At the optB88-vdW//r2SCAN+rVV10 level, bis(ethylcyclopentadienyl)ruthenium adsorbed on a full inhibitor layer of acetylacetone (enol) (bound by Hacac → C5H7O2* + ½ H2; 2.7 per nm²) on clean W(110) surface (A = 1.48 nm² per cell) (remark: not checked against measurements) shows a molecular adsorption energy (negative if bound) of -0.96 eV.

At the r2SCAN+rVV10 level, tricarbonyl(trimethylenemethane)ruthenium adsorbed on a full inhibitor layer of methanethiol (bound by MeSH → CH3S* + ½ H2; 6.3 per nm²) on clean Ru(0001) surface (A = 1.57 nm² per cell) (remark: not checked against measurements) shows a molecular adsorption energy (negative if bound) of -0.56 eV.

At the optB88-vdW//r2SCAN+rVV10 level, HfI4 adsorbed on a full inhibitor layer of bis(dimethylamino)dimethylsilane (bound by SiMe2(NMe2)2 + H* → SiC4H12N* + C2H7N; 2.1 per nm²) on amorphous SiO2 with 4.1 OH per nm² (1.45 nm² cell) (remark: not checked against measurements; one patch of a glass that a learned potential made; the slab has a lower form) shows a molecular adsorption energy (negative if bound) of -0.58 eV.

According to optB88-vdW//r2SCAN+rVV10, MoCl5 adsorbed on a full inhibitor layer of benzotriazole (bound by benzotriazole + NH2* → C6H4N3* + NH3; 3.4 per nm²), less one molecule per cell, on amorphous Si₃N₄, surface groups: 4.3 NH₂/nm² + 4.3 NH/nm² (A = 1.16 nm² per cell) (remark: not checked against measurements; one patch of a glass that a learned potential made; the slab has a lower form) has a molecular adsorption energy (negative if bound) of -1.44 eV.